DFT results

TiCrAl6 in P4/mmm, neutral Cr vacancy, 32-atom cell, from the pure elements; PET-OMat-S (machine-learned potential); formation enthalpy 1.0 eV
NbSnS<sub>2</sub>Se<sub>2</sub> in P-3m1, neutral antisite sulfur on the selenium sublattice (S<sub>Se</sub>), 24-atom cell, from the pure elements; MS1 (remark: doubtful: it includes the strain energy of another functional's geometry); formation enthalpy -0.3 eV
TiMo<sub>5</sub>IrAg in Pmm2, neutral vacant molybdenum site (Va<sub>Mo</sub>) (site 1 of 3), 32-atom cell, from the pure elements; SevenNet-0 (machine-learned potential); formation enthalpy 1.6 eV
CaPtGa in P-6m2, neutral Ga-on-Ca antisite, 36-atom cell, from the pure elements; HSE06 (remark: doubtful: it includes the strain energy of another functional's geometry); formation enthalpy 1.2 eV
Ag<sub>4</sub>Zn<sub>3</sub> in I4/mmm, neutral antisite silver on the zinc sublattice (Ag<sub>Zn</sub>) (next to 4 Ag and 8 Zn), 35-atom cell, Zn-rich; PBEsol (remark: doubtful); formation enthalpy 0.0 eV
SrMg<sub>7</sub>Al<sub>5</sub> in Cm, neutral interstitial helium atom (He<sub>i</sub>), 26-atom cell, from the pure elements; HSE06 (remark: doubtful: it includes the strain energy of another functional's geometry); formation enthalpy 1.8 eV
Al4As3Sb in I212121, neutral H interstitial, 32-atom cell, from the pure elements; HSE06 (remark: doubtful: it includes the strain energy of another functional's geometry); formation enthalpy 2.2 eV
Ba2GeNAs in P21/m, neutral Ba vacancy (3-fold site), 40-atom cell, from the pure elements; PBEsol; formation enthalpy 3.6 eV